| formula | space group | system | theory | remark | result |
|---|---|---|---|---|---|
| splitting of SiICH₃* into CH₃* and SiI* on the tetragonal MoSi₂(112) surface with silicon as the outermost layer | - | - | optB88-vdW//rev-vdW-DF2 | not checked against measurements; the surface itself rearranges | ΔE of reaction with adsorbates at infinite separation -0.08 eV |
| hydrogen-terminated (001) surface of InP with 2×2 periodicity | - | reaction InCl(g) → InCl* (adsorption of a growth species), one H on each dimer, 1.39 nm² cell | r²SCAN+rVV10 | - | shortest bond from the adsorbed In to the surface's P 2.84 Å; Hirshfeld charge of the adsorbed In atom 0.25 e; Hirshfeld charge of the adsorbed Cl atom -0.28 e |
| amorphous Al2O3 with 7.2 OH per nm² | - | surface O atom (bonded to 2 Al, and to Al of the adsorbate; accepting an H bond from O; 1.3 Å below the adsorbate-free surface's top heavy atom) beside reacted Al(NMe2)3 (turned into C6H19AlN3 (with H from the slab, on Al and O)), coverage 0.90 per nm² | r²SCAN+rVV10 | one small patch, and a learned potential made the glass; the surface is metastable, as it has a lower form; other products may be lower | d_min(O–Al) 1.82 Å; largest bonded O–Al distance 1.94 Å; bond length between surface O and adsorbate Al 1.75 Å; d(H···A) of the H-bond accepted from O 1.89 Å |
| bare Cu(111) | - | reaction [C2H2N3]* + HfCl4 → Cl* + [C2H2N3]HfCl3* at a full inhibitor layer of 1,2,4-triazole (bound by triazole → C2H2N3* + ½ H2; 5.4 per nm²), 1.48 nm² cell | r²SCAN+rVV10 | not checked against measurements | reaction energy from the separated reactants to the adsorbed products -1.10 eV |
| V(OH)⁺ + OH⁻ channel in the electron-impact ion-pair dissociation of gas-phase V(OH)₂ | - | - | ωB97M-V//ωB97X-D3(BJ) | not checked against measurements | thermochemical threshold at 0 K 10.16 eV |
| hydrogenated amorphous SiCN with 39 atomic percent hydrogen (simulated as Si₃₆N₂₂C₂₈H₅₄) | - | reaction Si-C + HBr → Si-Br + H-C of one molecule with one Si-C bond, Si–C 1.91 Å, one bond taken as typical, target Si linked to 1 N and 3 C, outgoing C linked to 4 Si at 99°/102°/108° to the bond | r²SCAN+rVV10 | this method missed its lab check on reaction energies; the glass is a bond-switching model; the molecule splits at another bond first | Gibbs energy of reaction ΔrG (25 °C, all partial pressures 1 bar) 0.98 eV; Gibbs energy of reaction ΔrG (400 °C, all partial pressures 1 bar) 1.57 eV; Gibbs energy of reaction ΔrG (900 °C, all partial pressures 1 bar) 2.33 eV |
| H-passivated 4H-SiC(0001) with one H atom per top-layer Si | - | aniline adsorbed, 10 Pa gas pressure, 0.98 nm² cell | transition-state theory on rev-vdW-DF2//r²SCAN+rVV10 | not checked against measurements; on the hexagonally stacked one of this polytype's two terraces | log10 of the equilibrium site occupancy (fraction of sites) by the intact molecule at 250 °C, neglecting reactions -8.9 |
| polar orthorhombic (Pca21) Hf0.5Zr0.5O2 with La on 6.25% of the cation sites and compensating vacancies on 1.56% of the O sites | - | (001) film at 0% biaxial strain, one quasi-random Hf15Zr15La2O63 cell | PBEsol | not checked against measurements | a 5.271 Å; cell length b 5.060 Å; unit-cell dimension along the c axis 5.102 Å |
| Si-N cleavage reaction in the SiN_x wet etch by aqueous HF (model cluster Si(NH₂)₂(OH)-NHSiH₃) | - | associative pathway, 3 additional explicit waters, etchant concentration 1 mol/L | ωB97M-V/SMD//B3LYP-D4 | this method missed its lab check; probably overstates the barrier, as another protonated group would leave first; ωB97M-V's Si-N barriers are far below those from measured etch rates | ΔG‡ component at 25 °C from the electronic energy in vacuum 133.6 kJ mol⁻¹; continuum solvation contribution to the Gibbs energy of activation at 25 °C -81.6 kJ mol⁻¹; ZPE contribution to ΔG‡ at 25 °C -5.4 kJ mol⁻¹; thermal contribution to the activation enthalpy (excluding zero-point energy) at 25 °C -5.4 kJ mol⁻¹; entropy correction (-TΔS) to the Gibbs activation energy at 25 °C 11.1 kJ mol⁻¹ |
| free pair of neutral scandium and barium atoms | - | lowest potential curve found, separated-atom asymptote set to zero | scalar-relativistic MP2 | not checked against measurements; less sure, as one determinant describes the pair poorly | interatomic potential at 2 Å 5.005 eV; interatomic potential at 2.2 Å 2.772 eV; interatomic potential at 2.4 Å 1.563 eV |
| gas-phase reaction LaCp2(NEtMe) → LaCp2 + NEtMe | - | - | ωB97M-V//PBE0-D3(BJ) | not checked against measurements | enthalpy of bond dissociation at 298 K 344.2 kJ mol⁻¹; ΔG (298 K, 1 bar) 292 kJ mol⁻¹; ΔG (500 K, 1 bar) 255 kJ mol⁻¹; ΔG (700 K, 1 bar) 219 kJ mol⁻¹ |
| zinc-blende GaAs | F-43m | interstitial Na | DD-RSH-CAM | - | minimum Na–Ga interatomic distance in charge state +1 2.63 Å |
| vacancy-compensated antipolar Pbca-Hf₀.₅Zr₀.₅O₂ (6.25 cation% Al, 3.12 cation% Ge, 1.56% of O sites vacant) | - | fully relaxed Zr₁₅Hf₁₄Al₂GeO₆₃ supercell, one special quasi-random structure | PBEsol | not checked against measurements | pseudocubic short-axis length 4.991 Å; intermediate pseudocubic lattice parameter 5.025 Å; longest pseudocubic lattice constant 5.198 Å |
| ZrF₃-NHZr(OH)₃ + H₃O⁺ acid hydrolysis reaction (aq, Zr–N cleavage, cluster model of oxidized Zr nitride surface) | - | extra explicit H2O: 3, etchant: 1 mol/L, reaction type: hydrolysis | ωB97M-V/SMD//B3LYP-D4 | this method missed its lab check; the change with temperature is unreliable; the metal has fewer neighbors than in many solids, so may react far more easily than its film; the metal may hold too few waters; ωB97M-V's barriers on metals are below measured ones; forms with a further bridge, which can be much lower, were left out | Gibbs free energy of activation ΔG‡ at 80 °C for the greatest climb from the reactants or any previously reached minimum 52.5 kJ mol⁻¹; base-10 logarithm of the per-bond Eyring rate in s⁻¹ at 80 °C and an etchant concentration of 1 mol L⁻¹ 5.1; Gibbs free energy of activation ΔG‡ at 160 °C for the greatest climb from the reactants or any previously reached minimum 53.2 kJ mol⁻¹; base-10 logarithm of the per-bond Eyring rate in s⁻¹ at 160 °C and an etchant concentration of 1 mol L⁻¹ 6.5 |
| gas-phase reaction IrCp(CO)(CNMe) → IrCp(CNMe) + CO | - | CNMe: methyl isocyanide | a collision-limit estimate on CCSD(T)//PBE0-D3(BJ) | not checked against measurements; a ground state's spin is unsure | log10 of the upper limit to the high-pressure-limit rate constant (s⁻¹) at 200 °C -12.6; log10 of the upper limit to the high-pressure-limit rate constant (s⁻¹) at 300 °C -7.1; log10 of the upper limit to the high-pressure-limit rate constant (s⁻¹) at 400 °C -3.2 |
| gas-phase protolysis IrCp(CO)2 + HCl → IrCl(CO)2 + CpH | - | - | PW6B95-D3(BJ)//ωB97X-D3(BJ) | the same calculation in ωB97M-V missed its lab check on transition metals' reaction enthalpies | heat of reaction ΔH at 298 K 99.6 kJ mol⁻¹ |
| low-density non-crystalline InGaZnO₄ (mass density 5.53 g/cm³) | - | In atom (bonded to 6 O at 2.12 to 2.23 Å), defect-free quenched configuration #5 | r²SCAN with semicore states | such values missed their lab check, which had only other elements; a learned potential made the glass | ¹¹⁵In quadrupolar coupling constant C_Q 155 MHz |
| bare NiAl(110) | - | F atom (bonded to 2 Al of the surface; one of 2 alike) of reacted NF3 (split into N (on Al and Ni) and 3 × F (on Al)), coverage 1.08 per nm² | PBEsol ΔSCF on r²SCAN+rVV10 geometries | not checked against measurements; other products may be lower | ΔBE(F 1s) vs. F bonded to N in NF₃(g) (adsorbate-free surface work function Φ added) -4.84 eV |
| the reaction CH3NC(CH3)NC* → CH3CNCH3* + CN* on Al/Rh-terminated RhAl(110) | - | - | RPBE//rev-vdW-DF2 | - | energy barrier for the surface reaction from the adsorbed initial state 1.27 eV |
| m-Hf₀.₅Zr₀.₅O₂ (001) slab in vacuum (P21/c, 7 cation layers) | - | bare, with alternating planes of hafnium and zirconium | r²SCAN+rVV10 | not checked against measurements | mean d(M–O_2c) on the higher-E_vac face 2.03 Å; mean atoms-in-molecules (AIM) charge per O atom bonded to 2 cations at the face whose vacuum level lies higher -1.28 e; mean d(M–O_3c) on the higher-E_vac face 2.06 Å; mean atoms-in-molecules (AIM) charge per O atom bonded to 3 cations at the face whose vacuum level lies higher -1.28 e; mean d(M–O_4c) on the higher-E_vac face 2.24 Å; mean atoms-in-molecules (AIM) charge per O atom bonded to 4 cations at the face whose vacuum level lies higher -1.37 e |
| the reaction SiBrCl3* → SiBrCl2* + Cl* on Si-terminated TiSi(210) (axes b < c < a) | - | - | rev-vdW-DF2 | not checked against measurements | ΔE of reaction with adsorbates at infinite separation -1.80 eV |
| loss of one Br atom from adsorbed Al(CH₃)Br to the Mo(110) surface, leaving Al(CH₃)* and Br* | - | - | harmonic transition-state theory on rev-vdW-DF2 | this method missed its lab check on barriers; a bond is so stretched that an adsorbate may be little more than its pieces | log10(kf/s⁻¹) at 200 °C 12.3; log10(kf/s⁻¹) at 300 °C 12.3; log10(kf/s⁻¹) at 400 °C 12.3 |
| RuO₄(a) → RuO₃(a) + O(a) on the Ru(0001) surface with a preadsorbed oxygen density of 9.8 atoms/nm² | - | supercell area of 1.02 nm² | harmonic transition-state theory on RPBE//rev-vdW-DF2 | the saddle has no imaginary mode on a rigid slab; the layer rearranges into a higher form than its reference, and a lower one may exist | log10(kf/s⁻¹) at 200 °C 8.7; log10(kf/s⁻¹) at 300 °C 9.4; log10(kf/s⁻¹) at 400 °C 9.8; log₁₀(k_−1/s⁻¹), reverse step, per site with θ = 1 for each reacting adsorbate, T = 300 °C 2.7; log10 of the probability of reaction per impinging gas molecule at 300 °C, provided the layer does not block it -3.1 |
| wurtzite-type Al₀.₇₅Sc₀.₂₅N substituted with zinc on 6.25% of the cation sites and compensating nitrogen vacancies on 2.08% of the nitrogen sites | - | fully relaxed, single Al₃₃Sc₁₂Zn₃N₄₇ SQS, single domain | r2SCAN | not checked against measurements | piezoelectric tensor component e33 1.96 C m⁻²; piezoelectric tensor component e31 -0.60 C m⁻²; piezoelectric tensor component e15 -0.28 C m⁻²; piezoelectric stress constant e31,f of a clamped thin film -1.56 C m⁻² |